{"compound": "WRhCo2", "space_group": "P4/mmm", "method": "WC", "near-Fermi-level density of states (DOS, window half-width ≈ 0.2 eV) [states/eV per atom]": 0.761, "average vF [10⁵ m/s]": 2.718, "spin polarisation near the Fermi level [%]": -2.38, "maximum local spin moment [μB]": 0.223}